DFT results

Within GGA-PBEsol, RuRbCsCl4Br2 (I-4m2) is found to have an enthalpy of mixing ΔH_mix from the I4/mmm end members Rb2RuCl4Br2 and Cs2RuCl4Br2 of 1.972 meV per atom, a VRH Poisson's ratio of 0.281, a longitudinal wave velocity of the polycrystalline aggregate of 2.327 km s⁻¹, a v_t (polycrystal) of 1.285 km s⁻¹ and an elastic Debye temperature θ_D of 138.8 K.